Calculated properties

Crystal & Symmetry & Case & Theory & Remark & Result \\
\hline
YGaH$_{4}$F$_{2}$ & I4/mmm, no. 139 & - & HSE06 & doubtful & directional harmonic mean hole mass ⟨1/m$_{h}$*⟩⁻¹ 0.513 mₑ \\
Al$_{5}$Sb$_{3}$Se$_{3}$ & Pmm2, no. 25 & +1.6% [010] uniaxial strain & HLE17 & - & directional harmonic mean hole mass ⟨1/m$_{h}$*⟩⁻¹ 0.327 mₑ \\
C$_{26}$H$_{10}$F$_{4}$S$_{4}$ & P2$_{1}$/c, no. 14 & under 0.5 GPa & LDA & doubtful & directional harmonic mean hole mass ⟨1/m$_{h}$*⟩⁻¹ 4.591 mₑ \\
C6H4ClNO2 & P-1 & at 1.5 GPa & r2SCAN+D3(BJ)-ATM & - & directional harmonic mean hole mass ⟨1/m$_{h}$*⟩⁻¹ 3.892 mₑ \\
Mg2CuGaSe4 & Aem2 & - & r2SCAN & doubtful & directional harmonic mean hole mass ⟨1/m$_{h}$*⟩⁻¹ 0.626 mₑ \\
CH3Cl3Sn & Pnma & - & vdW-DF-cx & doubtful & directional harmonic mean hole mass ⟨1/m$_{h}$*⟩⁻¹ 1.671 mₑ \\
wurtz-stannite Cu$_{2}$ZnSiS$_{4}$ & - & +4.5% strain along [010], no Poisson relaxation & r2SCAN & - & directional harmonic mean hole mass ⟨1/m$_{h}$*⟩⁻¹ 0.908 mₑ; strain energy 13.88 meV/atom; σ (uniaxial, tension positive) 5.486 GPa \\
CF$_{4}$ & Cmc2$_{1}$, no. 36 & under 2 GPa & r2SCAN+rVV10 & doubtful & directional harmonic mean hole mass ⟨1/m$_{h}$*⟩⁻¹ 6.611 mₑ \\
NaFeAlH6 & P312 & +1.5% biaxial strain in the (0001) plane & TASK & doubtful & directional harmonic mean hole mass ⟨1/m$_{h}$*⟩⁻¹ 7.045 mₑ \\
Ba2CoZnO2S2 & P3m1 & +3.6% biaxial strain in the (0001) plane & r2SCAN & - & directional harmonic mean hole mass ⟨1/m$_{h}$*⟩⁻¹ 3.607 mₑ; largest atomic spin magnetic moment 2.517 μB; average of the two in-plane principal stresses (tension taken as positive) 3.584 GPa \\
CSe$_{2}$ & P4$_{2}$/mnm, no. 136 & under 6 GPa & HSE06+D3 & doubtful & directional harmonic mean hole mass ⟨1/m$_{h}$*⟩⁻¹ 0.427 mₑ \\
CI$_{2}$OS & P2$_{1}$/c, no. 14 & - & rMS-RPBEl & - & directional harmonic mean hole mass ⟨1/m$_{h}$*⟩⁻¹ 1.470 mₑ \\
Ca$_{3}$Al$_{3}$Ge$_{2}$NbO$_{14}$ & P321, no. 150 & - & r2SCAN & doubtful & directional harmonic mean hole mass ⟨1/m$_{h}$*⟩⁻¹ 2.531 mₑ \\
CsGaTe$_{2}$ & Ama2, no. 40 & strained +0.75% in shear between [100] and [001] & optB88-vdW & - & directional harmonic mean hole mass ⟨1/m$_{h}$*⟩⁻¹ 0.929 mₑ \\
ordered Mg$_{2}$SI$_{1.5}$Br$_{0.5}$ & Cm, no. 8 & with the lattice vectors of Mg$_{4}$Se$_{2}$I$_{3}$Br & EV93 & - & directional harmonic mean hole mass ⟨1/m$_{h}$*⟩⁻¹ 0.660 mₑ \\
cyclododecasulfur (S) & - & under biaxial strain of +3% in the (001) plane & r2SCAN+D3(BJ) & - & directional harmonic mean hole mass ⟨1/m$_{h}$*⟩⁻¹ 1.287 mₑ; strain energy 2.727 meV/atom; average of the two in-plane principal stresses (tension taken as positive) 0.620 GPa \\
In3AlP2Sb2 & Amm2 & - & SCAN & doubtful: the gap is so narrow that the bands may be inverted & directional harmonic mean hole mass ⟨1/m$_{h}$*⟩⁻¹ 0.258 mₑ \\
C$_{12}$H$_{12}$N$_{2}$Te$_{2}$ & P$\bar{1}$, no. 2 & - & r2SCAN+D3(BJ)-ATM & - & directional harmonic mean hole mass ⟨1/m$_{h}$*⟩⁻¹ 1.333 mₑ \\
Ba$_{2}$ScBiO$_{6}$ & R$\bar{3}$, no. 148 & - & PBEsol & doubtful: two programs disagree under PBEsol & directional harmonic mean hole mass ⟨1/m$_{h}$*⟩⁻¹ 2.320 mₑ \\
ThOI$_{2}$ & R3m, no. 160 & - & MS0 & - & directional harmonic mean hole mass ⟨1/m$_{h}$*⟩⁻¹ 0.533 mₑ \\
C$_{6}$H$_{18}$Cr$_{2}$N$_{12}$ & R$\bar{3}$, no. 148 & - & rVV10 & doubtful & directional harmonic mean hole mass ⟨1/m$_{h}$*⟩⁻¹ 7.220 mₑ \\
K3Na2AuO2Te & P-4m2 & +1% biaxial strain in the (001) plane & r2SCAN+D4 & - & directional harmonic mean hole mass ⟨1/m$_{h}$*⟩⁻¹ 1.568 mₑ; strain energy 0.934 meV/atom; average of the two in-plane principal stresses (tension taken as positive) 0.553 GPa \\
NaHSe & Ama2, no. 40 & - & rev-vdW-DF2 & doubtful & directional harmonic mean hole mass ⟨1/m$_{h}$*⟩⁻¹ 1.009 mₑ \\
Y6ScInN8 & P2/m & -1.6% uniaxial strain along [100] & PBEsol & - & directional harmonic mean hole mass ⟨1/m$_{h}$*⟩⁻¹ 0.454 mₑ; strain energy 3.211 meV/atom; σ (uniaxial, tension positive) -4.639 GPa \\
ordered BeSiP$_{1.5}$As$_{0.5}$ & P1, no. 1 & P1 configuration, 58% heteroatomic pairs & optB86b-vdW & - & directional harmonic mean hole mass ⟨1/m$_{h}$*⟩⁻¹ 0.325 mₑ \\
C7H5As & Pc & - & r2SCAN+D3(BJ)-ATM & doubtful & directional harmonic mean hole mass ⟨1/m$_{h}$*⟩⁻¹ 1.809 mₑ \\
Zn$_{2}$Al$_{2}$N$_{2}$SO & Pm, no. 6 & - & MS1 & - & directional harmonic mean hole mass ⟨1/m$_{h}$*⟩⁻¹ 0.582 mₑ \\
C$_{12}$H$_{16}$CdN$_{2}$S$_{8}$ & C2/m, no. 12 & under biaxial strain of -1.6% in the (010) plane & rVV10 & doubtful & directional harmonic mean hole mass ⟨1/m$_{h}$*⟩⁻¹ 2.573 mₑ \\
CaMn2O8 & P-3m1 & - & r2SCAN+D3(BJ) & doubtful & directional harmonic mean hole mass ⟨1/m$_{h}$*⟩⁻¹ 2.862 mₑ \\
C18H10S4 & P-1 & at 2 GPa & rVV10 & doubtful & directional harmonic mean hole mass ⟨1/m$_{h}$*⟩⁻¹ 0.858 mₑ \\
C22H32Te4 & P-1 & - & r2SCAN+D3(BJ)-ATM & - & directional harmonic mean hole mass ⟨1/m$_{h}$*⟩⁻¹ 1.147 mₑ \\
BaHTeI & P6$_{3}$mc, no. 186 & - & PBEsol & - & directional harmonic mean hole mass ⟨1/m$_{h}$*⟩⁻¹ 1.024 mₑ; elastic stiffness c11 19.93 GPa; elastic stiffness c12 21.93 GPa; elastic stiffness c13 9.12 GPa; elastic stiffness c33 11.84 GPa \\